Computed values

DFT-r2SCAN gives tetragonal AuMn3N (P-4m2, #115) a net magnetization of 0.00 μB/atom.

DFT-PBEsol predicts that TaTi2O6 (P-31m) (P-31m order with 67% unlike pairs) has a net magnetization of 0.06 μB/atom.

PBEsol+SOC gives orthorhombic Mn4P2O9 (Pnma, #62) a net magnetization of 1.33 μB/atom.

Experimentally, LaCoO3 (phase not stated) has a saturation moment per atom of 0.12 μB (10 K, tensile-strained epitaxial film on LSAT(110), magnetization curve). SOGGA gives orthorhombic LaCoO3 (lanthanum cobaltate) (Imma, #74) a net magnetization of 0.23 μB/atom.

DFT (LDA) predicts that tetragonal U2N2Te (I4/mmm, #139) has a net magnetization of 0.79 μB/atom.

AM05 predicts that tetragonal Al2CoIr2ReTi2 (P-4m2, #115) has a net magnetization of 0.00 μB/atom.

HISS predicts that cubic VTe2 (vanadium(IV) telluride) (Pa-3, #205) has a net magnetization of 1.00 μB/atom.

DFT-HSE06 predicts that VPtGa (Cmcm) (-1.5% uniaxial strain along [010]) has a net magnetization of 0.00 μB/atom.

DFT-PBEsol gives Fe2Ni7 (P-62m) (+1.2% biaxial strain in the (10-10) plane) a net magnetization of 1.06 μB/atom.

DFT-PBEsol gives NpCu4Al8 (I4/mmm) (+3% biaxial strain in the (001) plane) a net magnetization of 0.33 μB/atom.

DFT-PBEsol gives Nd2MnReSn2 (P-4m2) (remark: doubtful) a net magnetization of 0.70 μB/atom.

DFT-PBEsol predicts that trigonal CrCdKBr6 (P312, #149) (-1% biaxial strain in the (0001) plane) has a net magnetization of 0.33 μB/atom.